| crystal | symmetry | system | functional | remark | substitution energy [eV] |
|---|---|---|---|---|---|
| Zn2SnSiO6 | No. 146 | copper substitutional on zinc (6-fold site), 1 in every 8 substituted | SevenNet-0 (machine-learned potential) | - | 2.29 |
| NbSi2C3 | No. 156 | boron substitutional on carbon (next to 1 Nb and 3 Si), 1 in every 12 substituted | rSCAN | doubtful: it includes the strain energy of another functional's geometry | 1.06 |
| Mg6S2Se3Te | No. 156 | bromine substitutional on selenium (site 1 of 3), 1 in every 12 substituted | PBEsol | - | 1.32 |
| MgAg6Cl8 | No. 139 | sulfur substitutional on chlorine (6-fold site), 1 in every 16 substituted | PBEsol | - | 1.13 |
| Ge2Si | No. 74 | bismuth substitutional on germanium (next to 4 Ge), 1 in every 20 substituted | PBEsol | doubtful | 1.27 |
| BiNbO4 | No. 13 | molybdenum substitutional on niobium, 1 in every 4 substituted | PBE | - | 3.04 |
| TaMoS4 | P-6m2 | P substituting for S (next to 3 Mo), 1 in 16 | LDA | doubtful: it includes the strain energy of another functional's geometry | 1.88 |
| SnSSe | No. 186 | phosphorus substitutional on selenium, +0.75% biaxial strain in the (0001) plane (indexed on the ordered cell), 1 in 8 | LDA | doubtful: it includes the strain energy of another functional's geometry | 1.83 |
| ZrTiSi2 | No. 31 | germanium substitutional on silicon (next to 2 Si, 4 Ti and 3 Zr), 1 in every 16 substituted | PBE | doubtful: it includes the strain energy of another functional's geometry | 0.43 |
| Mn5Si3-type Y5Si3 | - | germanium substitutional on silicon, 1 in every 12 substituted | PBEsol | - | -0.30 |
| Cd3SSe2 | No. 164 | antimony substitutional on sulfur, 1 in every 4 substituted | PBEsol | - | 1.91 |
| Cd2GeSiO6 | No. 146 | gallium substitutional on silicon, 1 in every 4 substituted | LDA | doubtful: it includes the strain energy of another functional's geometry | 4.62 |
| NbWS3Te | No. 156 | selenium substitutional on sulfur (site 1 of 3), 1 in every 12 substituted | PBE+D3(BJ) | - | 0.59 |
| Ti2CN | No. 166 | phosphorus substitutional on carbon, 1 in every 7 substituted | PBE | doubtful: it includes the strain energy of another functional's geometry | 1.70 |
| L21 FeCo2Ge | - | manganese substitutional on cobalt, 1 in every 16 substituted | PBE | - | -0.03 |
| InAlTe3 | No. 148 | lead substitutional on aluminum, 1 in every 6 substituted | PBEsol | - | 1.25 |